DFT results

We ran r2SCAN+rVV10 on a shorted capacitor of tetragonal (P4mm) PbTiO3 (001) between RuO2-ended SrRuO3(001) electrodes (17 cation planes thick, ending in PbO, cubic perovskite SrRuO3 strained to fit the film, abrupt single-domain model, with La in place of all the outermost cations at its top interface, polarized away from the top interface, at the interface that the polarization points toward) (remark: not checked against measurements) and found that its density of atomic contacts across the interface between film-side Pb and electrode-side Ru is 26.6 per nm², its minimum distance between Pb in the film and Ru in the electrode is 3.26 Å, its ⟨d⟩ of Pb(film)–Ru(electrode) contacts is 3.26 Å, its density of atomic contacts across the interface between film-side Pb and electrode-side Sr is 6.6 per nm², its minimum distance between Pb in the film and Sr in the electrode is 3.86 Å and its ⟨d⟩ of Pb(film)–Sr(electrode) contacts is 3.86 Å.